Simulation summary

| crystal | system | method | remark | frozen-atom removal energy (to take neutral SiBr far away with every atom frozen) [eV] |
|---|---|---|---|---|
| initially bare Si(100), with buckled dimers (p(2×2)), then modified (added Br: 6.8 per nm²) | recoil ejection of SiBr from the surface, kick along the outward normal to the group SiBr as a whole, which has 3 Si-Si bonds to the surface and whose Si lies 2.10 Å below the highest atom, 1.18 nm² cell at 0 K | RPBE on r2SCAN geometries | the same calculation in r2SCAN missed its lab check on differences between elements' cohesive energies | 5.21 |